First-principles data

uncovered (111) face of rhodium, O atom (in O3Ru; bonded to Ru) of reacted RuO4 (split into O3Ru (on Rh) and O (on Rh)), areal coverage of 1.01 per square nanometer by PBEsol ΔSCF on r2SCAN+rVV10 geometries (remark: not checked against measurements; other products may be lower) -> ΔE$_B$(O 1s) relative to Ru-bonded O in RuO$_4$ gas with the surface's pre-adsorption work function added -4.62 eV
gas-phase ligand exchange Rh(C2H4)2(acac) + Al(CH3)3 → Rh(C2H4)2(CH3) + Al(acac)(CH3)2, acac: acetylacetonate by PBE0-D3(BJ)//ωB97X-D3(BJ) (remark: not checked against measurements; one step's saddle wasn't found in DFT; a far lower saddle may exist) -> TS enthalpy at 298 K relative to separated reactants (singlet pathway, step 2 of 2) -70.0 kJ mol⁻¹
a-SiCN:H with 39 at.% H (modeled as Si$_{36}$N$_{22}$C$_{28}$H$_{54}$), reaction Si-H + CH3OH → Si-OCH3 + H2 of one molecule with one Si-H bond, single representative site, d(Si–H) = 1.49 Å, attacked Si coordination: 2 H + 2 C, leaving H coordination: 1 Si by rev-vdW-DF2 on r2SCAN+rVV10 geometries (remark: the same calculation in r2SCAN+rVV10 missed its lab check on reaction energies; the glass is a bond-switching model) -> E(reacted glass) + E(gas-phase by-product) − E(pristine glass) − E(gas-phase reactant) -0.93 eV
amorphous gallium-zinc oxide (1:5 Ga:Zn), Zn atom (bonded to 4 O; to 5 O without the defect; 4.00 Å from the defect) at interstitial H (charge -1; as H on metal; nearest metals Zn at 1.6 Å, Zn at 1.7 Å, Zn at 3.2 Å, Zn at 3.2 Å and Zn at 3.2 Å) by r²SCAN (remark: not checked against measurements; a learned potential made the glass; usually not the lowest form at this charge; without the cell's charged background, about 0.2 eV higher per unit of positive charge; with the core hole its sign may differ) -> initial-state chemical shift of the Zn 1s binding energy from its mean in the defect-free film 0.40 eV, initial-state Zn 1s core-level shift (CLS) from the same atom's binding energy in the pristine structure 0.01 eV